Simulation summary

formula, symmetry, theory, remark, heat of formation [eV/atom]
Cu₅Pt₆Sb, "Immm, orthorhombic", r²SCAN+SOC, doubtful: it includes the strain energy of another functional's geometry, -0.20
Au₆Cu₅In₄Pd, "Fmmm, orthorhombic", r²SCAN, -, -0.13
InGa3N2As2, Cm, r²SCAN, -, 0.00
V₈W, "I4/mmm, tetragonal", PET-OMat-S (machine-learned potential), -, -0.02